crystal  system  method  remark  result
gaseous SeCl(NiPr2)  name: chloro(diisopropylamido)selenium  B2GP-PLYP-D3(BJ)//ωB97X-D3(BJ)  not checked against measurements; the ion is at best metastable  adiabatic ionization energy 7.80 eV
amorphous Ga-Zn oxide (Ga:Zn = 2:1)  O atom (neighbours Ga at 1.83 Å (which has 4 O), Ga at 1.83 Å (3 O), Zn at 1.97 Å (4 O); 2.88 Å from the defect) at an O vacancy (charge +1; the missing O was bonded to 2 Ga and 1 Zn; nearest metals Ga at 1.9 Å, Zn at 2.5 Å, Zn at 2.9 Å, Ga at 3.2 Å and Ga at 3.5 Å)  LAK on r²SCAN geometries  a learned potential made the glass; this form is never the stable one in HSE06  net s spin on the atom (in its PAW sphere) 0.008 electrons; net p spin on the atom (in its PAW sphere) 0.073 electrons
bimolecular gas-phase exchange AlH(CH3)2 + SiH(CH3)3 → AlH2(CH3) + Si(CH3)4  -  transition-state theory with Eckart tunneling on ωB97M-V//ωB97X-D3(BJ)  not checked against measurements  log10 of the reaction probability per collision (100 °C, high-pressure limit) -19.0; log10 of the reaction probability per collision (200 °C, high-pressure limit) -16.3; log10 of the reaction probability per collision (300 °C, high-pressure limit) -14.4; log10 of the reaction probability per collision (400 °C, high-pressure limit) -13.1
amorphous InGaZnO_x (In/Ga/Zn molar ratio 2/3/1)  O atom (bonded to 2 Ga and 1 Zn; 2.56 Å from the defect) at interstitial H (charge -1; as a hydroxyl; nearest metals Ga at 2.3 Å, Zn at 2.5 Å, Zn at 2.8 Å, Ga at 2.9 Å and In at 2.9 Å)  r2SCAN  not checked against measurements; a learned potential made the glass; it may ionize in a larger cell; metals trap two of the electrons, and in HSE06 such forms are almost never as stable as charge +1; without the cell's charged background, about 0.2 eV higher per unit of positive charge; with the core hole its sign may differ  initial-state O 1s binding-energy shift (relative to its element's mean in the defect-free film) -0.66 eV; initial-state O 1s binding-energy shift (relative to the same atom without the defect) -0.14 eV